Q: What does HSE06 on r2SCAN+rVV10 geometries give for a stack of MoSe2, WSe2 and MoSe2 (bottom to top) in AbA BcB AbA stacking (sites lettered from the bottom, anions in capitals, strained to a common lattice) (remark: not checked against measurements)?
A: The contribution of layer 2 from the bottom to the conduction band minimum is 0.00 % and the contribution of layer 3 from the bottom to the conduction band minimum is 50 %.